At the harmonic transition-state theory on rev-vdW-DF2 level, the surface reaction N₂H₄(ads) + F(ads) → NH₂NH(ads) + HF(ads) on Ir(100) (remark: this method missed its lab check on barriers) shows a log10 of the backward rate constant in s⁻¹ (300 °C, per site at unit coverages) of 10.5.
According to harmonic transition-state theory on optB88-vdW//rev-vdW-DF2, loss of the cyclo-CCHCHCHCH ligand from Rh(cyclo-CCHCHCHCH)(CO)₂* to the Rh(100) surface, leaving Rh(CO)₂* (remark: the same calculation in rev-vdW-DF2 missed its lab check on barriers) has a log10 of the backward rate constant in s⁻¹ (300 °C, per site at unit coverages) of 11.5.
At the harmonic transition-state theory on rev-vdW-DF2 level, the reaction Al(CH3CH(CH2)CH3)* + H* → Al* + CH3CH(CH3)CH3* on Al/Cu-terminated η2-CuAl(001) (axes b < c < a) (remark: this method missed its lab check on barriers) shows a log10 of the backward rate constant in s⁻¹ (300 °C, per site at unit coverages) of -0.1.
According to harmonic transition-state theory on optB88-vdW//rev-vdW-DF2, the reaction Ni(EtCp)2* → Ni(cyclo[C(CHCH3)CHCHCHCH])(EtCp)* + H* on Al/Ni-terminated NiAl(110) (remark: the same calculation in rev-vdW-DF2 missed its lab check on barriers; an adsorbate's ring lies on the surface, and has nearly left its metal) has a log10 of the backward rate constant in s⁻¹ (300 °C, per site at unit coverages) of 4.3.
According to harmonic transition-state theory on rev-vdW-DF2, the reaction Si3H8* + Cl* → SiH3SiH2SiH2* + HCl* on Ru/Si-terminated CsCl-type RuSi(110) precovered with 7.2 Cl per nm² (0.97 nm² cell) (remark: this method missed its lab check on clean surfaces' barriers; an adsorbed state may be short-lived; the surface itself rearranges; the layer rearranges into a higher form than its reference, and a lower one may exist; the barrier may be too high, as the path starts above the reactants' lowest state; the barrier may be too low, as DFT didn't follow the whole path) has a log10 of the backward rate constant in s⁻¹ (300 °C, per site at unit coverages) of 0.5.
According to harmonic transition-state theory on rev-vdW-DF2, the reaction SiH2I2* → SiHI2* + H* on Si-terminated C54-TiSi2(111) precovered with 4.4 CH3CH(CH3)O per nm² (1.36 nm² cell) (remark: this method missed its lab check on clean surfaces' barriers; the surface itself rearranges; the layer rearranges into a higher form than its reference, and a lower one may exist; the layer has a lower arrangement that the search missed; counts from the reactant's rearranged layer; the top may be too high, as its layer is in a higher form than the reactant's; the search may have missed a lower arrangement of the layer) has a log10 of the backward rate constant in s⁻¹ (300 °C, per site at unit coverages) of 0.0.
According to harmonic transition-state theory on r2SCAN+rVV10//rev-vdW-DF2, the reaction NiCl* → Ni* + Cl* on Ni-terminated δ-Ni2Si(100) (axes b < a < c) precovered with 15.3 Si per nm² (1.05 nm² cell) (remark: the same calculation in rev-vdW-DF2 missed its lab check on clean surfaces' barriers; the barrier may be far too high, as the path may not begin at the reactant's lowest pose) has a log10 of the backward rate constant in s⁻¹ (300 °C, per site at unit coverages) of 4.6.
According to harmonic transition-state theory on RPBE//rev-vdW-DF2, AlH(CH₃)₂(ads) → AlH(CH₃)(ads) + CH₃(ads) on Al₃Ti(110) (Al termination, F precoverage 15.0 nm⁻²) (A = 1.4 nm²) (remark: the surface itself rearranges; the layer rearranges into a lower form than its reference; the layer has a lower arrangement that the search missed; the barrier may be too high, as the path starts above the reactants' lowest state; the saddle has no imaginary mode on a rigid slab; the layer rearranges into a higher form than its reference, and a lower one may exist; may include a further rebuilding of the surface; the saddle is mainly another motion than the bond's breaking) has a log10 of the backward rate constant in s⁻¹ (300 °C, per site at unit coverages) of -16.5.
According to harmonic transition-state theory on RPBE//rev-vdW-DF2, the reaction Ti(CH3)2Cp2* → Ti(CH3)Cp2* + CH3* on N/Ti-terminated TiN(100) (remark: the barrier may be too low, as DFT didn't follow the whole path) has a log10 of the backward rate constant in s⁻¹ (300 °C, per site at unit coverages) of 13.1 and a log10 of the reaction probability per collision from the gas (300 °C) of -12.0.
At the harmonic transition-state theory on r2SCAN+rVV10//rev-vdW-DF2 level, the reaction Ru(chd)(CO)2* → Ru(chd)(CO)* + CO* on Ru(0001) (chd: 1,3-cyclohexadiene) (remark: the same calculation in rev-vdW-DF2 missed its lab check on barriers; an adsorbate's ring lies on the surface, and has nearly left its metal) shows a log10 of the backward rate constant in s⁻¹ (300 °C, per site at unit coverages) of 6.7.
At the harmonic transition-state theory on r2SCAN+rVV10//rev-vdW-DF2 level, the dissociation of adsorbed SiH₂F₂ into adsorbed SiH₂F and F on Ni/Si-terminated NiSi(010) (b < a < c setting) (remark: the same calculation in rev-vdW-DF2 missed its lab check on barriers; a bond is so stretched that an adsorbate may be little more than its pieces) shows a log10 of the backward rate constant in s⁻¹ (300 °C, per site at unit coverages) of 0.3.
At the harmonic transition-state theory on r2SCAN+rVV10//rev-vdW-DF2 level, the reaction SiH3Cl* → SiH3* + Cl* on Si-terminated MnP-type RhSi(011) (axes b < a < c) precovered with 4.4 CH2CHCH2 per nm² (A = 1.58 nm²) (remark: the same calculation in rev-vdW-DF2 missed its lab check on clean surfaces' barriers; the layer rearranges into a higher form than its reference, and a lower one may exist; the path may rise further; only an estimate, as no saddle converged) shows a log10 of the backward rate constant in s⁻¹ (300 °C, per site at unit coverages) of -2.3 and a log10 of the reaction probability per collision from the gas (300 °C, if the layer doesn't block it) of -12.2.
According to harmonic transition-state theory on RPBE//rev-vdW-DF2, the surface reaction Ni(CO)₄(ad) → Ni(CO)₃(ad) + CO(ad) on Si-terminated NiSi₂(111) after deposition of 15.6 Si atoms/nm² (A = 1.15 nm²) has a log10 of the backward rate constant in s⁻¹ (300 °C, per site at unit coverages) of 3.4 and a log10 of the reaction probability per collision from the gas (300 °C) of -15.7.
At the harmonic transition-state theory on r2SCAN+rVV10//rev-vdW-DF2 level, the surface reaction AlH(CH₃)₂(ads) → AlH(CH₃)(ads) + CH₃(ads) on Al/Rh-terminated RhAl(110) with preadsorbed Rh at a coverage of 15.8 nm⁻² (A = 1.01 nm²) (remark: the same calculation in rev-vdW-DF2 missed its lab check on clean surfaces' barriers; a bond is so stretched that an adsorbate may be little more than its pieces; a pose with a barely broken bond is lower; an adsorbed state may be short-lived; the barrier may be far too high, as the top wasn't joined to the reactant; no saddle, as the path falls straight to the products) shows a log10 of the backward rate constant in s⁻¹ (300 °C, per site at unit coverages) of 4.4.
At the harmonic transition-state theory on RPBE//rev-vdW-DF2 level, the reaction SiF3N(CH3)2* → SiF2N(CH3)2* + F* on Si-terminated ZrSi2(021) (axes c < a < b) shows a log10 of the backward rate constant in s⁻¹ (300 °C, per site at unit coverages) of 3.1 and a log10 of the reaction probability per collision from the gas (300 °C) of -12.6.
At the harmonic transition-state theory on optB88-vdW//rev-vdW-DF2 level, the Si₃H₈* → SiH₃SiH₂* + SiH₃* step on Si-terminated TaSi₂(10-12) already holding 3.9 N(CH₃)₂* per nm² (A = 1.53 nm²) (remark: the same calculation in rev-vdW-DF2 missed its lab check on clean surfaces' barriers; the surface itself rearranges; an adsorbed state may be short-lived; the layer rearranges into a higher form than its reference, and a lower one may exist; only an estimate, as no saddle converged) shows a log10 of the backward rate constant in s⁻¹ (300 °C, per site at unit coverages) of -5.0.